DFT results

| Formula | Symmetry | Case | Theory | Remark | Energy of the lowest plasmon for the best-conducting or the mean polarisation [eV] |
|---|---|---|---|---|---|
| orthorhombic LiMgPtAuSb2 | Pmm2 | - | r2SCAN+rVV10, for the best-conducting or the mean polarisation | above a zero of ε1 at 2.35 eV that is too damped to count | 14.59 |
| MgCu2 | P63/mmc | - | r2SCAN, for the best-conducting or the mean polarisation | - | 11.10 |
| hexagonal Li3In3Ge2 | P63/mcm | - | r2SCAN, for the best-conducting or the mean polarisation | - | 12.49 |
| MgTi2O4 | R3m | wavelength: 633, thickness: 10 | r2SCAN, for the best-conducting or the mean polarisation | above a zero of ε1 at 0.41 eV that is too damped to count | 1.85 |
| hexagonal BaC6F | P63/mmc | - | r2SCAN, for the best-conducting or the mean polarisation | - | 2.77 |
| tetragonal Ta2Zn3Al14Ge | P4/nmm | - | r2SCAN, for the best-conducting or the mean polarisation | - | 16.79 |
| tetragonal Sr3Ag8TiNb3O13 | P4/n | - | r2SCAN+rVV10, for the best-conducting or the mean polarisation | - | 2.14 |
| orthorhombic Th6IrS4 | Cmcm | - | r2SCAN, for the best-conducting or the mean polarisation | above a zero of ε1 at 2.98 eV that is too damped to count | 13.68 |